Calculations on ScInSe3 (Cmc21) with r2SCAN+rVV10 yield a hole density-of-states effective mass of 1.3 m_e, an effective density of states for holes at T = 300 K of 3.5e+19 cm⁻³ and an E(VB) − E(VB−1) of 0.16 eV.
With DFT (r2SCAN), we obtain for Sr2PtAg3 (Cm) an electronic density of states at the Fermi level N(EF) of 0.32 per eV per atom.